Calculated properties

cubic Nb (space group Im-3m), under (112)[11-1] shear, all other stress components relaxed; r²SCAN; distance between the Nb-Nb neighbours that the load stretches most (at 0% shear strain) 2.861 Å; distance between the Nb-Nb neighbours that the load stretches most (at 1.4% shear strain) 2.888 Å; distance between the Nb-Nb neighbours that the load stretches most (at 3.5% shear strain) 2.926 Å